{"formula": "α-cristobalite SiO2(101) with 4.9 single silanols per nm²", "case": "reaction O-H* + Y(MeCp)3 → O-Y(MeCp)2* + MeCpH (first ligand exchange), 1.63 nm² cell", "xc": "transition-state theory on rev-vdW-DF2//r²SCAN+rVV10", "remark": "r2SCAN+rVV10 missed its lab check on barriers", "log10(k/s⁻¹) from the adsorbed state at 100 °C": 7.9, "log10(k/s⁻¹) from the adsorbed state at 200 °C": 8.9, "log10(k/s⁻¹) from the adsorbed state at 300 °C": 9.5, "log10(k/s⁻¹) from the adsorbed state at 400 °C": 10.0}
{"formula": "H/Ge(111) at a coverage of one H on every top-layer Ge atom", "case": "etch step (*Ge)3GeH + HF(g) + H2O(g) → (*Ge)3GeF + H2(g) + H2O(g) (HF replacing H, with H2O as the proton's relay), 1.25 nm² cell", "xc": "transition-state theory on r²SCAN+rVV10", "remark": "this method missed its lab check on barriers", "log10(k/s⁻¹) for barrier crossing from the adsorbed state at 25 °C": -10.4, "log10(k/s⁻¹) for barrier crossing from the adsorbed state at 250 °C": -1.5, "log10(k/s⁻¹) for barrier crossing from the adsorbed state at 600 °C": 3.3}
{"formula": "clean Si(001)-2×1 with its top two layers of Ge", "case": "reaction SiH2Cl2(g) → SiHCl2* + H* (dissociative adsorption) at the two atoms of one dimer (bare Ge and bare Ge), 2.36 nm² cell", "xc": "transition-state theory on HSE06-D3(BJ)//r²SCAN+rVV10", "remark": "r2SCAN+rVV10 missed its lab check on barriers", "log10(k/s⁻¹) from the adsorbed state at 800 °C": 8.7, "log10(k/s⁻¹) from the adsorbed state at 1000 °C": 9.2}
{"formula": "otherwise clean Si0.75Ge0.25(001)-2×1 with its in-plane lattice constant fixed to that of Si (strain −1.0%)", "case": "reaction H* + H* → H2(g) (recombinative desorption) at neighbouring atoms of two dimers in one row (Si-H and Si-H), 2.36 nm² cell", "xc": "transition-state theory on rev-vdW-DF2//r²SCAN+rVV10", "remark": "r2SCAN+rVV10 missed its lab check on barriers; one random arrangement of the alloy", "log10 k (k in s⁻¹) at 400 °C": 0.7, "log10 k (k in s⁻¹) at 600 °C": 3.6, "log10 k (k in s⁻¹) at 800 °C": 5.5, "log10 k (k in s⁻¹) at 1000 °C": 6.7}